{"formula": "InCu₅Sc₁₂(031)", "sg": "No. 71", "xc": "r2SCAN", "surface energy [J/m2]": 1.45}
{"formula": "V6CoIr", "sg": "Pm-3", "case": "(312) surface", "xc": "r2SCAN", "surface energy [J/m2]": 3.10}